Zn$_6$Au$_4$Ac (P$\bar{6}$m2), (10$\bar{1}$1) facet / r2SCAN / surface energy γ 1.05 J/m²
HfC$_2$N$_4$ (Pbcn), (001) facet / r2SCAN / surface energy γ 0.53 J/m²
Ta2WRu (Fm-3m), (110) surface / r2SCAN / surface energy γ 3.13 J/m²
In$_3$NbTi$_4$ (I4/mmm), (114) facet / r2SCAN / surface energy γ 1.70 J/m²
CuYSrS$_3$ (Pnma), (100) facet / r2SCAN / surface energy γ 0.76 J/m²
AlGaZnTe$_4$ (I$\bar{4}$), (100) facet / r2SCAN / surface energy γ 0.39 J/m²
MgCu2Ga3 (Immm), (103) surface / r2SCAN / surface energy γ 1.02 J/m²
MnFeAl (P63/mmc), (0001) surface / r2SCAN (remark: perhaps lowered by a distortion) / surface energy γ 1.91 J/m²
Sc2GeO2 (I4/mmm), (101) surface / r2SCAN (remark: perhaps lowered by a distortion) / surface energy γ 0.53 J/m²
PbTi7O16 (P1), (012) surface / r2SCAN / surface energy γ 0.94 J/m²
MoY$_2$O$_6$ (C2/c), (241) facet / r2SCAN / surface energy γ 0.99 J/m²
Cu$_4$BaAs$_2$ (R$\bar{3}$m), (0001) facet / PBEsol / surface energy γ 0.88 J/m²
ordered Mg$_{1.5}$Cd$_{0.5}$Au$_3$ (P2$_1$/m), (20$\bar{1}$) facet / r2SCAN / surface energy γ 0.88 J/m²
PtKSb$_2$ (Cmcm), (100) facet / r2SCAN+rVV10 / surface energy γ 0.52 J/m²
Ba3Lu2O6 (I4/mmm), (102) surface / r2SCAN / surface energy γ 0.81 J/m²
Co4Pt5 (I4/mmm), (411) surface / r2SCAN / surface energy γ 2.06 J/m²
LuGe2 (Cmcm), (061) surface / r2SCAN / surface energy γ 1.00 J/m²
SnTi$_2$O$_6$ (P$\bar{3}$1m), (0001) facet / r2SCAN+U+rVV10 / surface energy γ 1.52 J/m²
6H-IrSrO$_3$ (C2/c), (110) facet / r2SCAN / surface energy γ 1.11 J/m²
CdBeGe2N4 (I-4), (103) surface / r2SCAN (remark: may be polar) / surface energy γ 1.90 J/m²
Hf$_5$Si$_3$ (P6$_3$/mcm), (10$\bar{1}$0) facet / r2SCAN+rVV10 / surface energy γ 2.59 J/m²
Zr2Ru5SiB2 (P4/mbm), (210) surface / r2SCAN / surface energy γ 2.85 J/m²
Mo$_8$BrF$_{47}$ (I4mm), (110) facet / r2SCAN+rVV10 / surface energy γ 0.00 J/m²
HoZr3Ir2 (Fd-3m), (111) surface / r2SCAN / surface energy γ 1.45 J/m²